a-SiO2 with an OH site density of 4.1 sites/nm², reaction [C6H6O3P]* + Ru(tmm)(CO)3 → [C6H6O3P]Ru(tmm)(CO)2* + CO (Ru(tmm)(CO)3 = tricarbonyl(trimethylenemethane)ruthenium) at a full inhibitor layer of phenylphosphonic acid (bound by PhPO3H2 + OH* → PC6H6O3* + H2O; 3.4 per nm²), A = 1.45 nm² per cell; ωB97M-V//r2SCAN+rVV10 (remark: not checked against measurements; one patch of a glass that a learned potential made; the slab has a lower form); E(adsorbed products) − E(separated reactants) 0.52 eV; ΔE_rxn (separated reactants → separated products) 0.72 eV
a-HfO2 surface covered with fluorine at 6.7 atoms/nm², reaction [C2H6N]* + MoCl5 → Cl* + [C2H6N]MoCl4 at a full inhibitor layer of (dimethylamino)trimethylsilane (bound by SiMe3(NMe2) + F* → C2H6N* + SiC3H9F; 2.5 per nm²), A = 1.19 nm² per cell; r2SCAN+rVV10 (remark: not checked against measurements; one patch of a glass that a learned potential made; other bonds change too; the slab has a lower form); ΔE_rxn (separated reactants → separated products) -1.00 eV
clean Ru(0001), reaction CCTBA → C12H9Co2O6* + H* (by C-H scission; CCTBA = dicobalt hexacarbonyl tert-butylacetylene) at a full inhibitor layer of (dimethylamino)trimethylsilane (bound by SiMe3(NMe2) → SiC5H14N* + ½ H2; 1.9 per nm²), A = 1.57 nm² per cell; r2SCAN+rVV10 (remark: other bonds change too; the inhibitors move aside, over an unknown barrier); transition-state H–Ru distance (reacting atoms) 1.64 angstrom
bare TiN(100), reaction Ru(cymene)(chd) → Ru(chd)* + cymene* (Ru(cymene)(chd) = (1,3-cyclohexadiene)(p-cymene)ruthenium) at a full inhibitor layer of bis(dimethylamino)dimethylsilane (bound by SiMe2(NMe2)2 → SiC4H12N* + C2H6N*; 1.1 per nm²), 1.78 nm² cell, gas at 10 Pa; transition-state theory on rev-vdW-DF2//r2SCAN+rVV10 (remark: not checked against measurements; from a constrained structure, not a true saddle; its electronic state is in doubt; the final products' energy is unknown; with estimated vibrations); log10 of net reaction events per site per second at 150 °C, disregarding competing reactions -57.3; log10 of net reaction events per site per second at 250 °C, disregarding competing reactions -46.8; log10 of net reaction events per site per second at 350 °C, disregarding competing reactions -39.7